First-principles data

loss of one F atom from adsorbed Hf(NH3)F to the Hf/N-terminated HfN(100) surface, leaving Hf(NH3)* and F* by rev-vdW-DF2 -> transition-state Hf–F bond length for the bond being broken 3.45 Å, rigid-slab imaginary frequency at the first-order saddle point, given as a positive number 60 1/cm, net atomic Bader charges summed over the adsorbate in the transition state -0.30 e, ZPE correction to the forward barrier 0.01 eV